DFT results

With a learned potential, on a structure that it relaxed and DFT didn't, we obtain for ScTaN2 (space group P63/mmc) (partner: Cu(111), face: (1 0 0)) a work of adhesion to Cu(111) by a learned potential, on a structure that it relaxed and DFT didn't of 1.73 J/m².